First-principles data

With RPBE//rev-vdW-DF2, we obtain for BH<sub>3</sub> adsorbed on Ir(111) precovered with 1.9 hfac per nm² (1.61 nm² cell, hfac: hexafluoroacetylacetonate) (remark: the same calculation in rev-vdW-DF2 missed its lab check on clean surfaces) a surface binding energy of the adsorbate, E<sub>b</sub> (negative if bound) of -1.91 eV.